Formula  Symmetry  Theory  Real part of the dielectric function at 633 nm  Dielectric loss factor ε″ at 633 nm wavelength
tetragonal ScTi2Rh3  P4/mmm  r²SCAN  1.5  17
monoclinic Ag4Au3  C2/m  r²SCAN  -16  3.5
MgRh2Al  Fm-3m  r²SCAN  -3.6  16
monoclinic Sr2ZnSn2  C2/m  r²SCAN  11  23